{"formula": "nonpolar orthorhombic Pbcn HfO2 co-doped with 6.25% Y on the cation sublattice and 3.12% H on the anion sublattice", "case": "σ = 0, single SQS configuration, Hf30Y2O62H2", "xc": "r²SCAN+rVV10", "remark": "not checked against measurements", "min(a_pc, b_pc, c_pc) [Å]": 4.944, "intermediate pseudo-cubic cell parameter [Å]": 5.199, "longest pseudocubic lattice constant [Å]": 5.674}
{"formula": "bare (111)-oriented iridium surface", "case": "C atom (bonded to H, 2 C and Co, and to Ir of the surface) of intact adsorbed CoCp2, surface concentration Γ = 0.98 nm⁻²", "xc": "r²SCAN+rVV10", "remark": "partly dissociated, with a bond stretched by over 18%; may be in another magnetic state", "length of the C–H bond [Å]": 1.09, "d_min(C–C) [Å]": 1.44, "length of the longest carbon–carbon bond [Å]": 1.45, "length of the C–Co bond [Å]": 2.22, "adsorbate–surface C–Ir bond length [Å]": 2.48, "height relative to the topmost heavy atom of the surface before adsorption [Å]": 2.5}
{"formula": "protolysis MoO2F2 + HN(CH3)2 → MoO2(N(CH3)2)F + HF (gas phase)", "xc": "CCSD(T)//ωB97X-D3(BJ)", "remark": "the same calculation in ωB97M-V missed its lab check on transition metals' reaction enthalpies", "H(products) − H(reactants) at 298 K [kJ mol⁻¹]": 3.1}
{"formula": "bixbyite yttria", "case": "H interstitial complexed with substitutional Zr on the Y site (H_i–Zr_Y), charge -1, spin 1/2, on the Y site with 6 O at a mean 2.28 Å, about C1 symmetry, nucleus: O with 1 Zr at 2.18 Å and 3 Y at 2.25 to 2.30 Å, 2.18 Å from the atom with the most spin", "xc": "HSE", "¹⁷O Fermi contact term [MHz]": -8.28, "electron–nuclear dipolar coupling constant T for ¹⁷O (A∥ = A_iso + 2T) [MHz]": -3.88, "¹⁷O quadrupole coupling constant [MHz]": -1.16, "quadrupolar asymmetry parameter η_Q": 0.41, "net spin within the atom's Voronoi cell [electrons]": 0.061, "local s-channel spin population (PAW-sphere projection) [electrons]": 0.001}